Relaxed structures from a DFT study of an O vacancy near the interface of SiO2 on GaN(1-100)

They can include metastable forms and reference structures, such as a clean host or a free molecule. Learned potentials proposed many of the starting structures, and made any amorphous part.

A reaction's end (Ga80H6N80O69Si35, charge +2), relaxed in HSE06:
270
Lattice="12.7344 0 0 0 10.3688 0 -0.7418 0.9081 25.2844" pbc="T T T"
N 10.896 4.702 0.427
Ga 10.905 2.728 0.598
N 4.575 4.826 0.637
Ga 1.393 8.043 0.601
N 1.46 10.033 0.605
Ga 1.405 2.792 0.69
N 7.717 4.615 0.715
N 1.396 4.744 0.678
Ga 10.934 7.935 0.652
Ga 7.737 8.012 0.702
N 10.851 9.889 0.651
Ga 4.593 2.87 0.804
Ga 4.548 8.045 0.792
N 4.619 10.002 0.831
Ga 7.73 2.695 0.941
N 7.696 9.978 0.914
Ga 12.519 0.238 1.494
Ga 12.484 5.425 1.471
N 12.511 2.188 1.58
Ga 9.342 5.364 1.55
Ga 2.969 5.477 1.592
N 9.346 7.311 1.632
N 12.552 7.377 1.592
Ga 9.345 0.211 1.721
Ga 2.985 0.277 1.689
N 2.981 2.228 1.691
N 9.402 2.156 1.73
Ga 6.168 5.422 1.655
N 2.919 7.418 1.673
N 6.154 7.364 1.689
Ga 6.144 0.262 1.835
N 6.112 2.202 1.838
Ga 12.511 2.825 3.413
N 2.973 4.811 3.442
N 9.35 4.777 3.43
N 12.507 4.789 3.359
Ga 12.534 8.01 3.42
N 12.528 9.974 3.382
Ga 9.372 2.824 3.518
Ga 2.968 2.855 3.5
N 6.153 4.802 3.504
Ga 2.942 8.025 3.495
Ga 6.156 8 3.518
Ga 9.352 7.973 3.462
N 9.352 9.932 3.532
N 2.966 9.982 3.505
Ga 6.149 2.852 3.604
N 6.148 9.949 3.616
Ga 1.354 5.433 4.334
Ga 10.948 5.424 4.343
Ga 7.77 0.231 4.447
Ga 10.964 0.227 4.375
Ga 1.353 0.253 4.364
N 1.358 2.209 4.387
N 10.962 2.185 4.417
Ga 4.548 5.446 4.397
Ga 7.769 5.426 4.386
N 1.358 7.384 4.419
N 4.539 7.39 4.432
N 7.763 7.37 4.424
N 10.959 7.373 4.394
Ga 4.54 0.25 4.452
N 4.538 2.205 4.466
N 7.775 2.19 4.455
Ga 1.365 2.844 6.21
Ga 10.942 2.838 6.228
N 1.368 4.8 6.205
N 7.762 4.794 6.244
N 10.94 4.795 6.213
Ga 1.372 8.027 6.241
Ga 7.759 8.019 6.247
Ga 10.955 8.018 6.224
N 1.371 9.983 6.222
N 10.952 9.972 6.232
Ga 7.768 2.84 6.263
Ga 4.555 2.851 6.267
N 4.56 4.804 6.253
Ga 4.548 8.026 6.259
N 4.547 9.976 6.283
N 7.759 9.97 6.284
Ga 2.953 5.445 7.13
Ga 6.167 5.44 7.143
Ga 9.357 5.434 7.145
Ga 12.521 5.44 7.138
Ga -0.204 10.616 7.147
Ga 9.364 10.616 7.148
N 2.954 2.208 7.159
N 6.164 2.207 7.175
N 9.357 2.204 7.19
N 12.522 2.203 7.161
N -0.197 7.39 7.209
N 2.953 7.396 7.213
N 6.149 7.389 7.176
N 9.365 7.385 7.161
Ga 2.95 10.62 7.152
Ga 6.152 10.617 7.152
Ga -0.226 2.853 8.963
Ga 2.965 2.855 8.959
Ga 6.173 2.858 8.981
Ga 9.346 2.853 9.008
N -0.213 4.811 9.009
N 2.959 4.813 8.993
N 6.173 4.811 9.012
N 9.352 4.802 9.008
Ga -0.188 8.036 9.039
Ga 2.959 8.044 9.045
Ga 6.152 8.035 8.995
Ga 9.37 8.036 8.974
N -0.199 9.984 9.002
N 2.96 9.989 9.003
N 6.146 9.984 8.995
N 9.354 9.992 8.998
N 1.374 2.199 9.867
N 4.573 2.206 9.887
N 10.938 2.223 9.941
Ga 7.774 5.433 9.931
Ga 10.928 5.442 9.936
Ga 1.37 5.479 9.893
Ga 4.566 5.466 9.856
N 7.767 7.382 9.874
Ga 1.383 10.6 9.925
Ga 4.555 10.61 9.897
Ga 7.741 10.643 9.866
Ga 10.947 10.631 9.898
N 7.74 2.234 9.967
N 4.552 7.41 9.992
N 10.951 7.393 9.952
N 1.402 7.42 10.088
Ga 1.342 2.896 11.609
Ga 4.587 2.878 11.65
Ga 7.786 8.067 11.645
N 4.568 4.826 11.711
N 4.535 9.996 11.745
N 7.724 10.014 11.681
N 10.953 9.991 11.729
Ga 7.745 2.867 11.797
Ga 10.932 2.881 11.753
N 7.785 4.805 11.828
N 10.909 4.827 11.801
N 1.373 4.855 11.757
Ga 10.945 8.044 11.758
Ga 4.595 8.057 11.829
N 1.4 9.979 11.782
Ga 1.376 8.054 11.977
N 2.962 2.297 12.527
Ga 2.988 5.492 12.533
N -0.164 2.192 12.627
N 9.344 2.179 12.647
N 6.255 7.382 12.624
Ga 9.333 10.613 12.591
Ga -0.242 5.435 12.737
Ga 6.167 5.44 12.651
N 9.325 7.46 12.661
Ga 6.153 10.547 12.674
Ga -0.212 10.579 12.699
Ga 2.971 10.62 12.72
N 6.089 2.165 12.789
Ga 9.359 5.483 12.821
N -0.249 7.376 12.889
N 3.109 7.353 13.101
H 9.391 2.456 13.627
Si 2.78 2.908 14.084
H 2.902 4.421 14.11
Si -0.035 2.839 14.24
O -0.129 4.425 14.248
O 5.874 4.463 14.198
O 6.069 9.575 14.217
O 9.145 9.818 14.189
H 2.954 10.457 14.244
Si 5.849 2.9 14.338
Si 6.38 8.008 14.276
Si 9.224 8.227 14.264
O -0.196 9.656 14.274
Si 12.161 8.12 14.505
O 9.552 5.076 14.589
O 1.468 2.447 14.825
O 4.171 2.515 14.922
Si 3.64 7.429 14.871
O 7.836 7.642 14.896
O 10.619 7.82 14.942
O 5.229 7.095 14.953
O 11.613 1.997 15.053
O 6.414 2.147 15.604
H 4.172 1.951 15.71
O 2.901 6.267 15.732
O 0.193 7.373 15.699
O 3.596 8.847 15.668
Si 9.378 4.714 16.149
O 7.918 4.041 16.29
Si 11.362 2.303 16.628
O 10.432 3.594 16.648
Si 7.268 2.717 16.884
O 8.214 1.468 17.13
O 0.057 2.632 17.282
O 9.457 5.843 17.287
Si 0.083 7.49 17.331
Si 3.845 9.059 17.29
O 10.732 1.022 17.361
Si 2.772 6.275 17.389
O 0.376 9.052 17.606
O 2.75 10.206 17.63
O 1.232 6.453 17.816
O 3.608 7.568 17.88
O 3.386 4.943 18.044
O 5.234 9.54 17.978
O 11.459 7.146 18.091
Si 9.341 1.067 18.192
O 6.412 3.102 18.171
Si 1.413 9.879 18.507
Si 10.078 6.501 18.629
Si 0.445 2.402 18.84
O 9 10.026 18.802
O 0.77 0.847 19.085
O 1.716 3.285 19.134
O 8.956 7.527 19.144
O 9.427 2.247 19.292
Si 3.114 3.986 19.344
O 4.241 2.851 19.451
Si 5.817 2.571 19.584
Si 5.621 9.834 19.566
O 6.09 1.001 19.698
O 1.889 8.88 19.653
O 11.968 2.893 19.756
O 10.422 5.587 19.936
Si 8.54 8.901 19.852
O 6.918 8.962 20.024
Si 10.595 2.381 20.421
O 4.294 9.645 20.489
O 3.05 4.784 20.726
O 10.86 0.893 20.937
O 6.476 3.309 20.857
Si 2.947 8.792 20.861
O 3.473 7.301 21.005
O 8.17 5.304 21.166
O 5.478 5.689 21.209
O 9.398 9.102 21.22
Si 9.77 5.067 21.339
O 10.104 3.486 21.475
Si 3.899 5.873 21.538
Si 6.724 4.729 21.594
O 12.046 8.995 21.774
Si 10.694 9.907 21.8
O 2.042 9.194 22.115
O 10.344 5.751 22.72
Si 0.57 9.308 22.788
O 3.496 5.744 23.109
O 0.303 10.89 23.117
O 6.738 4.674 23.21
O 10.518 10.43 23.307
O 8.207 11.036 23.837
O 2.624 0.885 23.854
O 5.423 11.061 23.896
O 8.278 6.622 23.967
Si 9.883 6.463 24.114
O 5.627 6.806 24.127
O 0.56 8.444 24.145
Si 9.738 1.035 24.293
Si 1.093 1.292 24.266
Si 6.911 5.867 24.274
O 10.081 2.597 24.374
O 0.79 2.853 24.374
Si 4.038 6.596 24.367
O 10.458 7.916 24.379
Si 4.027 1.294 24.506
O 3.467 8.07 24.519
H 7.029 8.722 24.473
Si 6.854 1.158 24.553
O 4.073 2.885 24.551
O 6.94 2.728 24.673
H 0.685 5.985 24.996

A reaction's end (Ga80H6N80O69Si35, charge +2), relaxed in HSE06:
270
Lattice="12.7344 0 0 0 10.3688 0 -0.7418 0.9081 25.2844" pbc="T T T"
N 10.898 4.695 0.432
Ga 10.907 2.721 0.601
N 4.575 4.822 0.636
Ga 1.396 8.034 0.596
N 10.855 9.881 0.649
N 1.462 10.024 0.607
Ga 1.407 2.783 0.694
N 7.718 4.605 0.718
N 1.398 4.735 0.682
Ga 10.936 7.927 0.654
Ga 7.739 8.006 0.704
Ga 4.594 2.864 0.807
Ga 4.551 8.042 0.801
N 4.621 9.997 0.837
Ga 7.732 2.687 0.945
N 7.697 9.973 0.917
Ga 12.521 0.228 1.494
Ga 12.486 5.416 1.473
N 12.513 2.178 1.585
Ga 9.344 5.355 1.551
Ga 2.971 5.469 1.595
N 9.348 7.303 1.635
N 12.555 7.368 1.593
Ga 9.349 0.202 1.72
Ga 2.986 0.269 1.692
N 9.405 2.147 1.734
N 2.983 2.22 1.696
Ga 6.169 5.414 1.655
N 2.92 7.41 1.677
N 6.157 7.356 1.695
Ga 6.146 0.256 1.838
N 6.114 2.195 1.843
Ga 12.514 2.815 3.417
N 2.976 4.801 3.447
N 9.352 4.767 3.434
N 12.51 4.778 3.364
Ga 12.537 7.999 3.421
N 12.531 9.963 3.385
Ga 2.971 2.845 3.505
Ga 9.374 2.814 3.522
N 6.155 4.793 3.507
Ga 2.944 8.015 3.498
Ga 6.16 7.99 3.522
Ga 9.355 7.963 3.463
N 9.355 9.921 3.532
N 2.968 9.973 3.51
Ga 6.151 2.843 3.609
N 6.15 9.94 3.621
Ga 1.357 5.421 4.339
Ga 10.95 5.412 4.346
Ga 1.356 0.242 4.367
Ga 7.774 0.22 4.447
Ga 10.966 0.216 4.375
N 1.36 2.198 4.394
N 10.964 2.174 4.423
Ga 4.551 5.435 4.402
Ga 7.772 5.414 4.39
N 1.36 7.372 4.424
N 4.541 7.38 4.437
N 7.766 7.359 4.428
N 10.962 7.362 4.397
Ga 4.542 0.239 4.455
N 4.54 2.194 4.473
N 7.777 2.18 4.461
Ga 1.367 2.831 6.217
Ga 10.943 2.826 6.235
N 1.371 4.787 6.211
N 7.765 4.782 6.25
N 10.944 4.782 6.217
Ga 1.374 8.012 6.245
Ga 7.765 8.005 6.25
Ga 10.957 8.004 6.226
N 1.373 9.969 6.229
N 10.953 9.958 6.233
Ga 4.558 2.838 6.275
Ga 7.772 2.828 6.27
N 4.563 4.792 6.259
Ga 4.552 8.012 6.263
N 4.551 9.963 6.289
N 7.766 9.957 6.284
Ga -0.21 5.424 7.144
Ga 2.956 5.43 7.137
Ga -0.207 10.604 7.144
Ga 6.162 10.606 7.147
N -0.21 2.19 7.17
N 2.955 2.192 7.168
N 6.166 2.195 7.185
N 9.36 2.192 7.199
Ga 6.17 5.424 7.151
Ga 9.362 5.42 7.151
N -0.195 7.375 7.213
N 2.957 7.383 7.219
N 6.154 7.374 7.178
N 9.369 7.372 7.167
Ga 2.953 10.607 7.153
Ga 9.367 10.604 7.152
Ga -0.226 2.841 8.976
Ga 2.966 2.837 8.97
Ga 6.179 2.846 8.994
Ga 9.346 2.84 9.02
N -0.21 4.796 9.017
N 2.963 4.794 9
N 6.175 4.797 9.022
N 9.36 4.789 9.013
Ga -0.189 8.012 9.043
Ga 6.162 8.012 8.995
Ga 9.373 8.021 8.98
N -0.208 9.963 9
N 2.964 9.974 9.018
N 6.164 9.964 8.988
N 9.357 9.977 9.002
Ga 2.963 8.022 9.052
N 1.372 2.188 9.884
N 4.574 2.194 9.9
Ga 4.567 5.436 9.875
Ga 7.783 5.418 9.938
Ga 10.932 5.424 9.95
Ga 1.376 5.452 9.904
N 7.771 7.37 9.881
Ga 1.361 10.596 9.891
Ga 4.588 10.606 9.86
Ga 7.75 10.636 9.873
Ga 10.943 10.619 9.905
N 7.742 2.222 9.979
N 10.939 2.208 9.953
N 4.559 7.385 9.992
N 10.955 7.377 9.962
N 1.404 7.395 10.089
Ga 1.357 2.886 11.646
Ga 4.579 2.856 11.686
N 4.558 4.807 11.741
Ga 7.791 8.056 11.653
N 4.595 9.945 11.73
N 7.727 10.004 11.686
N 10.954 9.972 11.735
Ga 7.726 2.857 11.825
Ga 10.932 2.866 11.77
N 1.389 4.84 11.77
N 7.8 4.795 11.817
N 10.918 4.811 11.816
Ga 4.625 8.006 11.825
Ga 10.945 8.023 11.77
N 1.365 9.919 11.778
Ga 1.366 7.992 11.979
Ga 2.986 10.589 12.385
N 2.943 2.168 12.489
N -0.158 2.175 12.632
Ga 2.991 5.482 12.57
N 6.266 7.362 12.637
Ga 9.333 10.607 12.596
N 9.342 2.169 12.656
Ga 6.19 5.415 12.666
N 9.327 7.448 12.67
Ga -0.236 10.575 12.713
Ga 6.188 10.583 12.703
N 6.076 2.181 12.792
Ga -0.236 5.401 12.763
Ga 9.358 5.466 12.832
N -0.247 7.348 12.907
N 3.112 7.378 13.091
H 9.387 2.437 13.639
H 2.79 4.511 14.122
Si 2.901 1.982 14.201
O 6.001 4.498 14.217
O 6.066 9.571 14.211
O 9.146 9.811 14.192
Si 0.021 2.808 14.251
O -0.055 4.397 14.268
Si 6.386 8.007 14.282
Si 9.227 8.22 14.271
O -0.151 9.639 14.275
H 3.049 10.808 14.293
Si 5.739 2.942 14.373
Si 12.17 8.11 14.518
H 2.759 5.118 14.635
O 9.576 5.086 14.598
O 1.493 2.347 14.813
O 4.162 2.707 14.806
Si 3.638 7.508 14.856
O 7.838 7.641 14.905
O 10.627 7.829 14.946
O 11.623 1.998 15.043
O 5.21 7.139 14.975
O 6.457 2.17 15.554
O 3.569 8.953 15.597
O 2.877 6.354 15.734
O 0.191 7.383 15.728
Si 9.388 4.724 16.159
O 7.933 4.074 16.335
Si 11.369 2.312 16.617
O 10.448 3.607 16.644
Si 7.258 2.726 16.851
O 8.22 1.484 17.113
Si 3.844 9.166 17.238
O 0.069 2.643 17.258
O 9.506 5.872 17.277
O 10.74 1.036 17.357
Si 2.783 6.355 17.416
Si 0.08 7.545 17.36
O 0.355 9.116 17.599
O 2.721 10.273 17.584
O 3.629 7.665 17.813
O 1.25 6.534 17.852
O 5.226 9.628 17.945
O 3.412 5.04 18.072
O 11.47 7.194 18.135
Si 9.339 1.08 18.174
O 6.417 3.103 18.154
Si 1.408 9.94 18.491
Si 10.087 6.52 18.639
Si 0.451 2.456 18.822
O 9.013 10.026 18.769
O 0.8 0.911 19.098
O 1.691 3.389 19.098
O 8.949 7.529 19.149
O 9.423 2.241 19.294
Si 3.122 4.019 19.323
O 4.216 2.852 19.384
Si 5.617 9.867 19.545
Si 5.795 2.593 19.552
O 1.892 8.928 19.62
O 6.076 1.028 19.727
O 11.957 2.926 19.728
Si 8.538 8.919 19.829
O 10.425 5.597 19.941
O 6.915 8.986 19.982
Si 10.6 2.389 20.407
O 4.298 9.631 20.47
O 3.099 4.753 20.743
O 6.42 3.358 20.83
Si 2.94 8.796 20.831
O 10.893 0.907 20.931
O 3.419 7.285 20.944
O 8.171 5.306 21.171
O 5.492 5.763 21.224
O 9.393 9.133 21.2
Si 9.77 5.067 21.338
O 10.107 3.487 21.47
Si 3.903 5.892 21.528
Si 6.711 4.757 21.585
O 12.043 8.995 21.769
Si 10.699 9.92 21.785
O 2.039 9.185 22.096
O 10.346 5.746 22.723
Si 0.571 9.302 22.779
O 3.495 5.776 23.099
O 0.308 10.883 23.117
O 6.724 4.676 23.203
O 10.517 10.434 23.297
O 8.208 11.031 23.842
O 2.627 0.873 23.858
O 5.425 11.054 23.902
O 8.28 6.612 23.974
Si 9.884 6.456 24.116
O 5.631 6.808 24.145
O 0.565 8.439 24.139
Si 9.74 1.031 24.29
Si 1.096 1.282 24.266
Si 6.91 5.859 24.275
O 10.083 2.592 24.378
O 0.795 2.844 24.379
Si 4.04 6.603 24.369
O 10.459 7.91 24.382
Si 4.028 1.286 24.51
O 3.47 8.077 24.525
H 7.037 8.719 24.475
Si 6.856 1.154 24.556
O 4.071 2.878 24.555
O 6.941 2.725 24.675
H 0.688 5.974 25
